compound & space group & case & observed & theory & remark & result \\
\hline
Ta3MoO6 & R3 & on the lattice of V3MoO6 & - & r2SCAN meta-GGA & - & lowest optical phonon at the zone centre (negative if imaginary) -175.5 cm⁻¹ \\
MgPtZnIn & No. 216 & - & - & HSE06 hybrid DFT & - & lowest optical phonon at the zone centre (negative if imaginary) 70.85 cm⁻¹ \\
cubic double perovskite barium zinc tungstate & - & ε_biax = +3.6% in the (110) plane, all other strains zero & - & r2SCAN meta-GGA & - & lowest optical phonon at the zone centre (negative if imaginary) -38.95 cm⁻¹ \\
Hf3Ru2Fe & P4/mmm & - & - & MACE-MPA-0 (machine-learned potential) & - & lowest optical phonon at the zone centre (negative if imaginary) 63.90 cm⁻¹ \\
alpha-TiPd & - & - & - & HSE06 hybrid DFT & - & lowest optical phonon at the zone centre (negative if imaginary) 79.42 cm⁻¹ \\
GeSi3 & No. 10 & (010) plane strained biaxially by -1% & - & GFN1-xTB (tight binding) & - & lowest optical phonon at the zone centre (negative if imaginary) 65.64 cm⁻¹ \\
chalcopyrite CuGaSe2 & I-42d & +1% biaxial strain in the (100) plane, other dimensions held & - & DFT (PBEsol) & - & lowest optical phonon at the zone centre (negative if imaginary) 65.40 cm⁻¹ \\
Ti3NbGa2N2 & No. 156 & - & - & r2SCAN meta-GGA & - & lowest optical phonon at the zone centre (negative if imaginary) 94.06 cm⁻¹ \\
TaZnGe2 & No. 129 & - & - & PET-OMat-S (machine-learned potential) & - & lowest optical phonon at the zone centre (negative if imaginary) 41.77 cm⁻¹ \\
Mo2CuRh & No. 139 & - & - & MACE-MPA-0 (machine-learned potential) & - & lowest optical phonon at the zone centre (negative if imaginary) 113.9 cm⁻¹ \\
Sr2H3Br & P-3m1 & - & - & DFT (PBEsol) & - & lowest optical phonon at the zone centre (negative if imaginary) 90.48 cm⁻¹; mean electronic relative permittivity 4.515; long-wavelength refractive index (mean over directions) 2.125 \\
Pt2SeS & No. 69 & uniaxially strained by -1.5% along [100] & - & DFT (PBEsol) & - & lowest optical phonon at the zone centre (negative if imaginary) 65.33 cm⁻¹ \\
AlB2-type MgB2 & P6/mmm & - & - & HSE06 hybrid DFT & doubtful: the k-mesh, or the interpolation on it, may be too coarse & lowest optical phonon at the zone centre (negative if imaginary) 331.3 cm⁻¹ \\
Lu2YAlO6 & No. 148 & cell parameters taken from La2YAlO6 & - & PET-MAD-S 1.6+D3(BJ) (machine-learned potential) & - & lowest optical phonon at the zone centre (negative if imaginary) 127.8 cm⁻¹ \\
NiW3B4 & No. 8 & shear strain of +1.8% between the [100] and [010] directions & - & r2SCAN meta-GGA & - & lowest optical phonon at the zone centre (negative if imaginary) 93.07 cm⁻¹ \\
ZnCd3Te4 & No. 25 & - & - & r2SCAN meta-GGA & - & lowest optical phonon at the zone centre (negative if imaginary) 33.47 cm⁻¹; mean lattice thermal conductivity at 300 K 4.641 W/(m K); mean lattice thermal conductivity at 300 K with a single isotope of each element 4.710 W/(m K) \\
BaAu2 & No. 191 & cell parameters taken from BaCu2 & - & HSE06 hybrid DFT & - & lowest optical phonon at the zone centre (negative if imaginary) -28.85 cm⁻¹ \\
TlScTe2 & No. 160 & - & - & DFT (PBEsol) & - & lowest optical phonon at the zone centre (negative if imaginary) 49.06 cm⁻¹ \\
LuInOSe2 & No. 129 & cell parameters taken from LaInOSe2 & - & MACE-MPA-0 (machine-learned potential) & - & lowest optical phonon at the zone centre (negative if imaginary) -36.92 cm⁻¹ \\
Au6As2O6SeS & No. 146 & cell parameters taken from Ag6As2O6SeS & - & MACE-MPA-0 (machine-learned potential) & - & lowest optical phonon at the zone centre (negative if imaginary) 31.25 cm⁻¹ \\
HfTiTaPd & P4mm & - & - & DFT (PBEsol) & - & lowest optical phonon at the zone centre (negative if imaginary) 112.5 cm⁻¹; resistivity from phonons at 300 K (in the basal plane) 21.72 μΩ cm; resistivity from phonons at 300 K (along c) 43.94 μΩ cm; electron-phonon coupling constant λ 0.603; electrons' mean free path at 300 K 3.672 nm \\
rock-salt strontium oxide & No. 225 & uniaxially strained by -1.6% along [111] & unstrained SrO (Fm-3m): electronic permittivity 3.3 (square of refractive index), refractive index 1.87 (average index) & r2SCAN meta-GGA & - & lowest optical phonon at the zone centre (negative if imaginary) 216.9 cm⁻¹; mean electronic relative permittivity 3.522; long-wavelength refractive index (mean over directions) 1.877; birefringence (extraordinary less ordinary index) -0.007 \\
γ′-tetranickel nitride & - & - & - & PET-OMat-S (machine-learned potential) & - & lowest optical phonon at the zone centre (negative if imaginary) 116.2 cm⁻¹ \\
ScBS3 & No. 12 & - & - & PET-OMAD-S (machine-learned potential) & - & lowest optical phonon at the zone centre (negative if imaginary) 126.0 cm⁻¹ \\
Si5CGe4 & I-4m2 & +1.2% shear strain between [110] and [001] & - & r2SCAN meta-GGA & - & lowest optical phonon at the zone centre (negative if imaginary) 84.81 cm⁻¹ \\
SnC6Si & No. 156 & - & - & DFT (PBEsol) & - & lowest optical phonon at the zone centre (negative if imaginary) 90.75 cm⁻¹ \\
ScLa2Al2 & Cmmm & - & - & DFT (PBEsol) & - & lowest optical phonon at the zone centre (negative if imaginary) 77.87 cm⁻¹ \\
AgIn2GaF6 & No. 164 & - & - & PET-MAD-S 1.6 (machine-learned potential) & - & lowest optical phonon at the zone centre (negative if imaginary) 26.63 cm⁻¹ \\
TaIr & No. 123 & - & - & PET-MAD-S 1.6 (machine-learned potential) & - & lowest optical phonon at the zone centre (negative if imaginary) 104.9 cm⁻¹ \\
NiSi2 & Fm-3m & +2% uniaxial strain along [110] & - & HSE06 hybrid DFT & - & lowest optical phonon at the zone centre (negative if imaginary) 303.2 cm⁻¹ \\
CaSnTe2 & No. 123 & - & - & DFT (PBEsol) & - & lowest optical phonon at the zone centre (negative if imaginary) 25.35 cm⁻¹ \\
NbPt4 & I4/m & - & - & vdW-DF2 & - & lowest optical phonon at the zone centre (negative if imaginary) 78.15 cm⁻¹ \\